Computed values

formula & symmetry & system & method & remark & result & measured \\
\hline
Nb6Mo5Cu & Immm & (001) surface, 13.5 Å film & BEEF-vdW & doubtful: it includes the strain energy of another functional's geometry & surface energy 2.74 J m⁻² & - \\
In3Ga2AlAs6 & Pm & substitutional germanium on the arsenic site (site 4 of 6), 1 in 24 & HSE06 hybrid DFT & - & calculated max. energy gap near EF 0.412 eV; calculated gap between the highest occupied and lowest unoccupied levels 0.000 eV & - \\
Sr2HfAlO6 & Fm-3m & substitutional zirconium on the strontium site, 1 in 8 & DFT (PBEsol) & - & energy of substitution -3.48 eV & - \\
Sc2InAlN4 & Cmmm & - & SCAN+rVV10 & - & calculated max. energy gap near EF 1.323 eV; calculated gap between the highest occupied and lowest unoccupied levels 1.323 eV & - \\
Pd2MnTe4 & I4_1/amd & substitutional selenium on the tellurium site, 1 in 16 & MACE-MPA-0 (machine-learned potential) & - & energy of substitution -0.05 eV & - \\
alpha-As2Te3 & - & substitutional aluminum on the arsenic site (3-fold site), 1 in 12 & HSE06+D3(BJ) & - & calculated max. energy gap near EF 0.656 eV; calculated gap between the highest occupied and lowest unoccupied levels 0.656 eV & undoped As2Te3 (C2/m): band gap 1.0 eV (298 K) \\
Hf2As & P-62m & (10-10) surface, 12.5 Å film & DFT (PBEsol) & - & surface energy 1.61 J m⁻² & - \\
BaAgBiS3 & P2_1/m & neutral barium antisite on the bismuth site, 24-atom cell & MS-B86bl & doubtful & net μ_spin per cell 0.330 Bohr magnetons; largest atomic spin magnetic moment 0.043 Bohr magnetons & - \\
MgZr2N3 & Pnma & Cd substituting for Mg, 1 in 8 & r2SCAN meta-GGA & - & a-axis lattice constant 6.421 Å; unit cell dimension b 4.542 Å; unit-cell parameter c 9.611 Å; average nearest-neighbor distance at the 6-coordinate dopant site 2.374 Å; ΔV_atom/V_atom 0.929 % & - \\
V2Ir3Al & P4/mmm & substitutional cadmium on the aluminum site, 1 in 4 & r2SCAN+SOC & - & average DOS within approximately ±0.4 eV of the Fermi level 0.813 states/eV per atom & - \\
Zr2MnPt9 & P4/mmm & neutral Pt vacancy (site 3 of 4), 24-atom cell & DFT (PBEsol) & - & average DOS within approximately ±0.4 eV of the Fermi level 0.541 states/eV per atom; spin polarization P close to the Fermi level 21.02 %; net μ_spin per cell 8.955 Bohr magnetons; largest atomic spin magnetic moment 3.981 Bohr magnetons & - \\
Zr2Ti2VN5 & R-3m & neutral Ti vacancy, 40-atom cell & r2SCAN meta-GGA & - & average DOS within approximately ±0.4 eV of the Fermi level 0.391 states/eV per atom & - \\
Sr2SiO4(010) slab & Fddd & 10.2 Å film & r2SCAN+D3(BJ)-ATM & - & surface energy 1.33 J m⁻² & - \\
Al2Ga2PSb3 & Amm2 & - & DFT-LDA & - & atomic volume 25.9 Å3/atom & - \\
CdSn2Se2S & I4/mmm & - & TM & doubtful: it includes the strain energy of another functional's geometry & CdSn2S3–CdSn2Se3 mixing energy (I4/mmm endmembers as reference) 6.821 meV atom⁻¹ & - \\
3R-CuGaO2 & - & substitutional phosphorus on the copper site, 25% P & r2SCAN meta-GGA & - & a-axis lattice constant 2.934 Å; unit-cell parameter c 17.48 Å; average nearest-neighbor distance at the 2-coordinate dopant site 1.923 Å; ΔV_atom/V_atom -0.251 % & - \\
rocksalt CeN(110) slab & - & 8.8 Å film & optPBE-vdW & - & average DOS within approximately ±0.2 eV of the Fermi level 2.544 states/eV per atom & - \\
La3BiO & R-3m & substitutional tungsten on the bismuth site, 1 in 7 & optPBE-vdW & - & average DOS within approximately ±0.4 eV of the Fermi level 0.981 states/eV per atom & - \\
Mg2ZnS2Se & Cmc2_1 & - & TM & - & CBM effective mass 0.22 mₑ & - \\
Ta2Ga2O2BrCl7 & P1 & - & rev-vdW-DF2 & - & formation energy per atom -1.63 eV atom⁻¹ & - \\
NbPt2 & Immm & substitutional sodium on the niobium site, 1 in 9 & HSE06 hybrid DFT & doubtful & energy of substitution 3.45 eV & - \\
HfZrCN & P4mm & neutral C vacancy (next to 5 Hf and 1 Zr), 48-atom cell & HSE03 & - & average DOS within approximately ±0.4 eV of the Fermi level 0.221 states/eV per atom & - \\
Ti2MoFe & P4/mmm & (110) surface, 6.4 Å film & optPBE-vdW & - & work function φ 4.58 eV & - \\
Ta5Co & Cmmm & - & r2SCAN meta-GGA & - & a-axis lattice constant 4.606 Å; unit cell dimension b 13.33 Å; unit-cell parameter c 3.258 Å; density 15.99 g/cc; average nearest-neighbor distance 2.711 Å; minimum nearest-neighbour distance 2.673 Å & - \\
Zn3Ga3Al & R-3 & neutral Zn-on-Ga antisite, 28-atom cell & DFT-LDA & - & average DOS within approximately ±0.4 eV of the Fermi level 0.302 states/eV per atom & - \\
Cd5HgS3Se3 & Cm & substitutional zinc on the cadmium site (site 1 of 5), 1 in 15 & DFT (PBEsol) & - & energy of substitution -0.27 eV & - \\
Al2Se3(110) slab & Imm2 & 10.9 Å film & HSE03 & - & calculated energy gap 2.85 eV & bulk Al2Se3 (wurtzite, P63mc): band gap 3.1 eV (298 K) \\
SrAu2Zn2 & I4/mmm & Cd substituting for Zn, 10% Cd & PBEsol+SOC & - & average DOS within approximately ±0.4 eV of the Fermi level 0.409 states/eV per atom & - \\
SrAuGa2Sn(100) slab & Imm2 & 4.4 Å film & DFT-LDA & doubtful: it includes the strain energy of another functional's geometry & surface energy 0.98 J m⁻² & - \\
TiTa2Ge2(100) slab & P4/mbm & 6.7 Å film & PBEsol+DMFT & - & largest long-lived d-shell local moment in the paramagnetic state 0.263 Bohr magnetons; max. instantaneous d moment 1.626 Bohr magnetons; m*/m_band 1.085 & - \\
Ba2As & Fm-3m & - & r2SCAN meta-GGA & - & average DOS within approximately ±0.4 eV of the Fermi level 0.655 states/eV per atom & - \\
MoMnAs(110) slab & F-43m & 9.9 Å film & r2SCAN meta-GGA & doubtful & largest atomic spin magnetic moment 3.119 Bohr magnetons & - \\